Calculated properties

Co4Si in P-3m1; r2SCAN; maximum local magnetic moment 2.01 μB; magnetization 1.19 T; Fermi-level spin polarization magnitude 27 %; energy of the lowest non-ferromagnetic order relative to the ferromagnetic state 69 meV per magnetic atom
Fe3CoSe4 in P-42m, #111; r2SCAN; maximum local magnetic moment 3.12 μB; magnetization 0.07 T